DFT (PBE) run on CeCuGeH (No. 164) finished: ρ_calc = 7.341 g/cm³, mean nearest-neighbour distance = 2.134 angstrom, unit cell dimension a = 4.167 angstrom, unit-cell parameter c = 8.344 angstrom, average distance from the Ge site to its 4 nearest neighbors = 2.480 angstrom
PET-OMat-S (machine-learned potential) run on ordered CdS0.5Se0.5 (No. 166) finished: cell volume per atom = 22.3 A^3/atom
DFT (PBEsol) run on ordered In0.5Al0.5P0.5Sb0.5 (No. 25) finished: E_form = 0.12 eV per atom
PBE+U run on Gd12Co6Pb (No. 204) finished: E_form = -0.20 eV per atom
DFT (PBEsol) run on SnSi5C6 (No. 8), +1.2% (001) biaxial strain finished: electron band mass = 0.30 m_0
SCAN run on chalcopyrite magnesium silicon nitride, +0.5% [001] uniaxial strain (remark: doubtful: the differences between the cells may be largely numerical noise or rounding) finished: electron band mass = 0.42 m_0
PW91+SOC run on PtNiCu6 (No. 123), (001) biaxial strain, ε∥ = +4.5%, ε⊥ = 0 finished: DOS near EF (about ±0.2 eV) = 0.547 states/eV per atom
rev-vdW-DF2 run on FeTaS4 (No. 187), +3% (0001) biaxial strain finished: unit cell dimension a = 3.344 angstrom, unit-cell parameter c = 11.46 angstrom, ρ_calc = 5.461 g/cm³, mean nearest-neighbour distance = 2.398 angstrom, minimum first-shell distance around Ta = 2.482 angstrom, longest Ta bond length in the first coordination shell = 2.482 angstrom
r2SCAN meta-GGA run on ordered NaBr0.75Cl0.25 (No. 221), keeping the Ag4Br3Cl lattice finished: calculated Eg = 5.47 eV
DFT (PBE) run on Tb2Cr17B2 (No. 12) finished: E_form = 0.15 eV per atom
DFT-LDA run on ZrCrN2 (No. 123) finished: DOS near EF (about ±0.2 eV) = 0.342 states/eV per atom, ⟨vF⟩ = 5.961 10⁵ m/s, spin polarization P close to the Fermi level = 17.95 %, highest spin magnetic moment among all atomic sites = 2.823 μ_B
DFT (PBEsol) run on Ge3Si3N8 (R-3m) finished: elastic stiffness constant C13 = 91.01 GPa, elastic stiffness constant C33 = 628.5 GPa, elastic stiffness constant C44 = 184.0 GPa
MACE-MPA-0 (machine-learned potential) run on Ti3GeO8 (No. 156), -1% (11-20) biaxial strain (remark: doubtful: the cells may differ in a second way, such as a distortion that only some of them made, so their differences needn't come from the stated change) finished: cell volume per atom = 23.1 A^3/atom
PW91 run on WTi2VO8 (C2/m), -0.5% biaxial strain in the (010) plane finished: net spin moment = 0.22 Bohr magnetons per atom
DFT (PBE) run on AuZnAl (No. 216) finished: E_form = -0.29 eV per atom
PET-OMAD-S+D3(BJ) (machine-learned potential) run on ordered AlTe0.5Se0.5 (No. 186) (remark: without LO-TO splitting) finished: highest phonon wavenumber at q = 0 (without LO–TO splitting) = 444 1/cm